Computed values

crystal, space group, system, method, remark, local spin population from Voronoi analysis [electrons]
diamond cubic silicon, -, "Pt_{i}, charge +1, spin 1/2, about C2h symmetry, nucleus: Pt with 6 Si at 2.38 to 2.43 Å, part of the defect, 2.38 Å from the atom with the most spin", r2SCAN on HSE06 geometries, probably depends on the cell's size, 0.052
4H-silicon carbide, -, "Mn_{Si}, 4H polytype, charge -2, spin 5/2, on the hexagonal site of Si, about C3v symmetry, nucleus: C with 4 Si at 1.88 to 1.90 Å, 3.61 Å from the atom with the most spin, mean of 3 alike", r2SCAN on HSE06 geometries, -, 0.006
alpha-quartz silica, P3221, "F_{O}–V_{O} center, charge 0, spin 1/2, about C1 symmetry, nucleus: Si with 3 O at 1.62 to 1.63 Å and 1 Si at 2.40 Å, 2.4 Å from the atom with the most spin", r2SCAN on HSE06 geometries, -, 0.107
monoclinic HfO2, P21/c, "Ni on Hf's site, charge -2, spin 1, about C1 symmetry, nucleus: Hf with 7 O at 1.97 to 2.28 Å, 3.78 Å from the atom with the most spin", PBEsol on HSE06 geometries, -, 0.006